Simulation summary

Task: estimate the optB86b-vdW on r²SCAN geometries result for dissolved Ta in RuTi (Pm-3m) (rich limits set by the pure elements or spontaneous vacancies, ignoring other compounds) (remark: the same calculation in r2SCAN missed its lab check).
Answer: equilibrium Ea for Ti-vacancy-assisted diffusion from the ground-state site, Ru-rich 5.06 eV and activation energy for Ti-vacancy-mediated diffusion at equilibrium under Ti-rich conditions, referenced to the most stable site 7.09 eV

Task: estimate the r²SCAN on HSE06 geometries result for Ge on Al's site next to Sc on Al's site in wurtzite AlN (P63mc) (charge 0, spin 1/2, about C1 symmetry, nucleus: N with 3 Al at 1.88 to 1.92 Å and 1 Ge at 1.93 Å, 1.93 Å from the atom with the most spin) (remark: this charge is never the stable one).
Answer: ¹⁴N NQCC 1.70 MHz and site spin magnetisation (Voronoi-cell integration) 0.110 electrons

Task: estimate the harmonic transition-state theory on rev-vdW-DF2 result for COOH(ads) → CO2(ads) + H(ads) on Al-terminated D023-ZrAl3(110) (remark: this method missed its lab check on barriers).
Answer: decadic logarithm of the forward rate coefficient in s⁻¹ at 200 °C 1.9, decadic logarithm of the forward rate coefficient in s⁻¹ at 300 °C 3.8, decadic logarithm of the forward rate coefficient in s⁻¹ at 400 °C 5.2 and lg(k_rev/s⁻¹) at 300 °C, site-normalised, unit coverages 1.6

Q: What does HSE06 ΔSCF on r²SCAN+rVV10 geometries give for an F atom (in F4W; bonded to W; one of 2 alike) of the adsorbed product of the step WF5* → WF4* + F* (earlier: WF6 dissociates at its bond to F) on bare monoclinic ZrO2(-111) (coverage 0.75 per nm²) (remark: not checked against measurements; the product may have lower forms)?
A: The F 1s core-level shift (CLS) from the line of F bound to W in gas-phase WF6 is -2.79 eV.

Task: estimate the r²SCAN+rVV10 result for a shorted metal-ferroelectric-metal structure of Pca2_1 HfO2(111) with Ru(0001) as top and bottom electrodes (6 cation planes thick, hcp Ru strained to fit the film, abrupt single-domain model, polarization counted from cubic fluorite, with 1/2 O added for each outermost cation at its top interface, polarized toward the top interface) (remark: not checked against measurements).
Answer: ratio of the out-of-plane polarization in the middle of the film to that of the bulk 120 %

Task: estimate the PBEsol (partly with r²SCAN force constants) + T-matrix and Boltzmann transport result for substitutional chlorine on the phosphorus site in ZB InP (neutral, Cl relaxed off the site, like an interstitial beside a vacancy, 1e20 defects/cm³) (remark: the same calculation in r2SCAN missed its lab check; rough, as an atom is too loosely held to be harmonic).
Answer: phonon thermal conductivity at 200 K 15.2 W/m-K, phonon thermal conductivity at 400 K 9.66 W/m-K and phonon thermal conductivity at 600 K 7.15 W/m-K

Q: What does ωB97X-D3(BJ) give for gaseous Sc(OH)(OEt)2⁻ (doublet, anion of: diethoxo(hydroxo)scandium)?
A: The Hirshfeld charge on Sc is 0.15 e, the q_Hirshfeld(OH) is -0.36 e, the Hirshfeld charge of each OEt ligand is -0.39 e, the Hirshfeld spin population ρ_spin(Sc) is 0.93, the OH ligand Hirshfeld spin population is 0.02 and the Hirshfeld spin population on each ethoxo ligand is 0.03.

Q: What does rev-vdW-DF2 give for a single scandium atom in place of Si in the top plane of the Si/Ti-terminated C54 TiSi2 (131) surface (axes a < b < c)?
A: The Sc height above the topmost atoms of the clean surface is 0.47 Å, the off-center displacement of Sc is 0.50 Å, the nearest Sc–Si separation is 2.70 Å, the nearest Sc–Ti separation is 2.77 Å, the partial charge on Sc from Bader analysis is 0.96 e and the greatest distance moved by a host atom is 0.15 Å.